1. BaCuLaSe3 (Pnma, No. 62): r²SCAN+rVV10 mean Bader basin volume (Ba) 26.1 Å³, mean Bader basin volume (La) 21.9 Å³, mean Bader basin volume (Cu) 14.7 Å³, mean Bader basin volume (Se) 31.6 Å³
2. Br9P2Rb3 (P-3m1, No. 164): r²SCAN+rVV10 shifted to the HSE06 gap refractive index at 589 nm (across c) 2.77, refractive index at 589 nm (along c) 2.92
3. AlInPd2 (P21, No. 4): DFT-r2SCAN states at the Fermi level per eV per atom of its element (Pd 4d) 0.16, states at the Fermi level per eV per atom of its element (In 5s) 0.074, states at the Fermi level per eV per atom of its element (In 5p) 0.29, states at the Fermi level per eV per atom of its element (Al 3p) 0.30
4. Se8SnV4 (F-43m, No. 216): DFT-r2SCAN energy of formation -0.86 eV per atom
5. Mn4InGeC2 (P-6m2): DFT-r2SCAN electrons per atom (filled shells, Mn 3d) 5.7, band centre from the Fermi level (filled shells, Mn 3d) -2.67 eV, electrons per atom (filled shells, In 5s) 1.1, band centre from the Fermi level (filled shells, In 5s) -6.14 eV, electrons per atom (filled shells, In 5p) 2.3, band centre from the Fermi level (filled shells, In 5p) -3.80 eV
6. K2PuTe6Th2 (C2/m, No. 12): r²SCAN+rVV10 nearest neighbours (Th–Te) 3.14 Å, nearest neighbours (Pu–Te) 3.20 Å, nearest neighbours (K–Te) 3.49 Å
7. Ba2MnN3 (Cmce): DFT-r2SCAN electron mass (along c) 1.1 m_e, electron mass (along a) 2.2 m_e, electron mass (along b) 3.4 m_e
8. Au4CuGa2 (R-3m, No. 166): DFT-r2SCAN field gradient Vzz (Ga) 0.04 ×10²¹ V/m², field gradient's asymmetry (Ga) 0.00, quadrupole coupling size (Ga) 0.170 MHz, highest NQR line (Ga) 0.085 MHz
9. C10H8FNO2S (P-1): r²SCAN+rVV10 electrons per atom (filled shells, C 2p) 2.8, band centre from the valence band top (filled shells, C 2p) -4.13 eV, electrons per atom (filled shells, H 1s) 0.7, band centre from the valence band top (filled shells, H 1s) -5.33 eV, electrons per atom (filled shells, O 2p) 4.8, band centre from the valence band top (filled shells, O 2p) -2.97 eV
10. Cd2Hg2MgTe5 (I-4m2, No. 119): r²SCAN+rVV10 gap slope with pressure 66.1 meV/GPa, computed gap slope with log volume -2.78 eV, computed least direct gap slope with log volume -2.78 eV, hydrostatic bulk modulus 42.0 GPa
11. C20H34N2NiO10 (P-1, No. 2): DFT-HSE06 computed band gap 3.87 eV
12. η-carbide-type Fe3NW3: DFT-r2SCAN net moment 1.15 μB per atom [experiment: saturation moment per atom 0.326 μB (eta-6 carbide type, polycrystal, 5 K, SQUID magnetometry)]
13. Zr4InGe (P4/mcc): DFT-r2SCAN (remark: metallic, and in good metals electrons carry most of the heat) bulk over shear modulus 1.65, longitudinal sound speed 5.33 km/s, transverse sound speed 3.08 km/s, mean sound speed 3.42 km/s, Debye temperature 366 K, minimum lattice thermal conductivity 0.83 W/(m K)
14. CaRh2Y (Fm-3m, No. 225): DFT-r2SCAN volume 19.6 Å³ per atom
15. LaNi2Zn10 (Fmmm, No. 69): DFT-r2SCAN quadrupole coupling size (Ni) 8.24 MHz, highest NQR line (Ni) 4.39 MHz
16. Ac2As2N2U (C2/m, No. 12): DFT-r2SCAN field gradient Vzz (Ac) 14.5 ×10²¹ V/m², field gradient's asymmetry (Ac) 0.42, field gradient Vzz (U) 26.7 ×10²¹ V/m², field gradient's asymmetry (U) 0.54, field gradient Vzz (As) 1.82 ×10²¹ V/m², field gradient's asymmetry (As) 0.79